{"compound": "Ca₂ZnP₂", "space_group": "Cmc2₁, #36", "method": "r2SCAN", "magnetic moment [μB per atom]": 0.0}